Calculations on Ta3NbW4 [I4mm, No. 107] with MS0 yield a N(E) within ~0.4 eV of E_F of 0.644 states/eV per atom and an enthalpy of mixing ΔH_mix from the P4/nmm end members NbW and TaW of -1.140 meV atom⁻¹.